DFT results

compound	case	method	remark	quadrupole coupling C_Q of ¹⁷O [MHz]	field-gradient asymmetry η
amorphous InGaZnO4 quenched at 270 K/ps	O atom (bonded to 1 In and 2 Ga; 3.02 Å from the defect) at interstitial H (charge -1; as H on metal; nearest metals Ga at 1.6 Å, Zn at 2.5 Å, Zn at 2.8 Å, Ga at 3.1 Å and Ga at 3.2 Å)	r2SCAN	such values missed their lab check; a learned potential made the glass; usually not the lowest form at this charge	4.80	0.37